| Crystal | Case | Method | Remark | log₁₀(k_−1/s⁻¹), reverse step, per site with θ = 1 for each reacting adsorbate, T = 300 °C |
|---|---|---|---|---|
| bond-breaking step CO2* → CO* + O* on oxygen-precovered ruthenium (10-15), 8.9 O nm⁻² | surface cell area 1.35 nm² | harmonic transition-state theory on rev-vdW-DF2 | this method missed its lab check on clean surfaces' barriers; the layer rearranges into a higher form than its reference, and a lower one may exist; the barrier may be too high, as the path starts above the reactants' lowest state; the search may have missed a lower arrangement of the layer | 6.6 |
| reaction dmap* → CH3N(CH3)CH2CH(CH2)O* + H* on Al-terminated θ-CuAl2(001) | dmap: 1-dimethylamino-2-propoxide | harmonic transition-state theory on RPBE//rev-vdW-DF2 | the surface itself rearranges | 1.6 |
| Mo(CH3)F5* dissociation into MoF5* and CH3* on Mo(110) | - | harmonic transition-state theory on RPBE//rev-vdW-DF2 | no saddle, as the path falls straight to the products; a reactant or product has no intact minimum; further bonds break past the saddle | -3.4 |
| the reaction Ti(CH3)Cl3* + SiCl3* → Ti(CH3)Cl2* + SiCl4* on Si-terminated C54-TiSi2(111) | - | harmonic transition-state theory on r²SCAN+rVV10//rev-vdW-DF2 | the same calculation in rev-vdW-DF2 missed its lab check on barriers; a pose that displaces a surface atom is lower; only an estimate, as no saddle converged | 7.7 |
| Cl atom transfer from adsorbed Ta(CH3)3Cl to the Si-terminated TaSi2(10-12) surface, leaving Ta(CH3)3* | - | harmonic transition-state theory on rev-vdW-DF2 | this method missed its lab check on barriers; the surface itself rearranges | 3.4 |
| SiH3Br* → SiH3* + Br* on the Si-terminated (10-11) surface of hexagonal MoSi2 | - | harmonic transition-state theory on r²SCAN+rVV10//rev-vdW-DF2 | the same calculation in rev-vdW-DF2 missed its lab check on barriers; the surface itself rearranges; the saddle is mainly another motion than the bond's breaking; further bonds break past the saddle | -0.7 |
| step in which adsorbed AlH3Br and adsorbed TiBr3 react to give adsorbed TiHBr3 and adsorbed AlH2Br on Al-terminated Al3Ti(110) | - | harmonic transition-state theory on rev-vdW-DF2 | this method missed its lab check on barriers; no saddle was found on the path | 8.1 |
| H-transfer step from adsorbed OOH to the Rh(111) surface, OOH* → O2* + H* | - | harmonic transition-state theory on r²SCAN+rVV10//rev-vdW-DF2 | the same calculation in rev-vdW-DF2 missed its lab check on barriers; the barrier may be far too high, as the path may not begin at the reactant's lowest pose; only an estimate, as no saddle converged; the slab's lower magnetic state isn't used | 5.9 |
| reaction Ru(tmm)(CO)3* → Ru(tmm)(CO)2* + CO* on Al-terminated RuAl(100) | tmm: trimethylenemethane | harmonic transition-state theory on RPBE//rev-vdW-DF2 | a bond is so stretched that an adsorbate may be little more than its pieces; DFT didn't follow the whole path | -8.9 |
| surface reaction Al(CH2CHCH2)I2_ads → AlI2_ads + CH2CHCH2_ads at the Al/Rh-terminated (110) surface of RhAl | - | harmonic transition-state theory on optB88-vdW//rev-vdW-DF2 | the same calculation in rev-vdW-DF2 missed its lab check on barriers; a pose with a barely broken bond is lower | 5.9 |
| reaction 2 NH2* → NH3* + NH* on Mo/N-terminated β-Mo2N(001) | - | harmonic transition-state theory on rev-vdW-DF2 | this method missed its lab check on barriers; the program warned about an electronic state; the barrier may be too low, as DFT didn't follow the whole path | 6.3 |
| Cl atom transfer from adsorbed SiClI2 to the Si-terminated NbSi2(10-12) surface, leaving SiI2* | - | harmonic transition-state theory on optB88-vdW//rev-vdW-DF2 | the same calculation in rev-vdW-DF2 missed its lab check on barriers; the surface itself rearranges | 7.1 |